DFT results

Formula, Space group, Functional, Result
BaAlSi (10-11), "P-6m2, No. 187", r²SCAN+rVV10, surface energy σ 0.79 J m-2
NiInAsO6, "P42nm, No. 102", r²SCAN+rVV10, crystallographic density D_x 6.31 g/cm³; ΔE vs. competing phases 204 meV atom⁻¹; E_coh 4.33 eV/atom